First-principles data

OFR2 run on A15 AlMo₃ (space group Pm3̄n), indium-on-aluminum substitution, with 12.5% indium finished: electronic density of states near the Fermi level (within about 0.4 eV) = 0.460 states/eV per atom
OFR2 run on cubic Cu₃PSe₄ (space group P4̄3m) finished: electronic density of states near the Fermi level (within about 0.4 eV) = 0.389 states/eV per atom
hybrid DFT (HSE06) run on Sr2ZnGa4Al3 (space group P-4m2) finished: electronic density of states near the Fermi level (within about 0.4 eV) = 0.201 states/eV per atom
DFT (LDA) run on rhombohedral Ag₂I₆Rh (space group R3̄) finished: electronic density of states near the Fermi level (within about 0.4 eV) = 0.772 states/eV per atom
DFT (r2SCAN) run on trigonal Al₂C₂CrTi₃ (space group P3m1) finished: electronic density of states near the Fermi level (within about 0.4 eV) = 0.458 states/eV per atom
DFT (LDA) run on orthorhombic Mo₅Nb₆W (space group Immm) finished: electronic density of states near the Fermi level (within about 0.4 eV) = 0.687 states/eV per atom
r2SCAN-L run on La4AsTe7 (space group P-4m2), neutral Te interstitial, 24-atom cell (remark: doubtful) finished: electronic density of states near the Fermi level (within about 0.4 eV) = 0.307 states/eV per atom
DFT (PBEsol) run on tetragonal Al₂CuRu₂ (space group P4/m) finished: electronic density of states near the Fermi level (within about 0.4 eV) = 0.642 states/eV per atom
DFT (PBEsol) run on A15 IrNb₃, lithium-on-iridium substitution, 1/8 substitution finished: electronic density of states near the Fermi level (within about 0.4 eV) = 0.806 states/eV per atom
DFT (PBEsol) run on Sc6ZnSe5 (space group C2/m), neutral Sc vacancy (site 2 of 2), 36-atom cell finished: electronic density of states near the Fermi level (within about 0.4 eV) = 0.450 states/eV per atom
DFT (r2SCAN) run on trigonal MoSe₂Te₂V (space group P3m1) finished: electronic density of states near the Fermi level (within about 0.4 eV) = 0.225 states/eV per atom, degree of spin polarisation around EF = 16.83 %, maximum local spin moment = 1.135 Bohr magnetons
rVV10 run on orthorhombic MoSe₃TaTe (space group Pmm2), iron-on-molybdenum substitution (next to 4 Se and 2 Te), with 12.5% iron finished: electronic density of states near the Fermi level (within about 0.4 eV) = 0.561 states/eV per atom, degree of spin polarisation around EF = -4.96 %, total spin moment per cell = 0.992 Bohr magnetons, maximum local spin moment = 1.153 Bohr magnetons